According to RPBE on r²SCAN geometries, amorphous Ni<sub>50</sub>Zr<sub>50</sub> with one Zr atom replaced by Si (mean over sites) (remark: not checked against measurements; a learned potential made the glass; only 1 site gave a value; sites were chosen for an easy hop of the host's atom) has a barrier to hop into a neighbouring Zr vacancy of 0.40 eV.